{"compound": "orthorhombic rhodium silicide", "space_group": "#62", "system": "random distribution of Si on the Rh sublattice, 3.0 per 100 lattice sites, or 6% of the Rh sites", "method": "DFT (PBEsol)", "remark": "a cell changed shape, which a film might not allow", "shortest distance from Rh to the nearest Rh [Å]": 2.76, "shortest distance from Rh to the nearest Si [Å]": 2.30, "shortest distance from Si to the nearest Si [Å]": 2.39}